We ran r²SCAN+rVV10 on amorphous In5Se55Te40 and found that its formation energy per atom is 0.013 eV atom⁻¹.

When amorphous S-Sb (24 at.% Sb, balance S) is calculated with r²SCAN+D3 (remark: a learned potential made the glass; the network and its density may be an artifact of the potential), the formation energy per atom is -0.081 eV atom⁻¹.

When amorphous Se-Te-As (36 at.% Te and 8 at.% As, balance Se) is calculated with r²SCAN+rVV10, the formation energy per atom is 0.067 eV atom⁻¹.